With DFT-PBEsol, we obtain for orthorhombic Ag2CuF4 (space group Cmce) a calculated bandgap of 0.47 eV.
Calculations on monoclinic TlAuCdS2 (space group P2/c) with evGW@r2SCAN yield a calculated bandgap of 1.42 eV.
With hybrid DFT (HSE06), we obtain for BaAgBiS3 (space group P21/m) a calculated bandgap of 1.94 eV.
Calculations on delta′-dititanium nitride (space group I41/amd) (uniaxial ε_[001] = +2.4%, ε_⊥ = 0) with DFT (LDA) yield a calculated bandgap of 0.00 eV.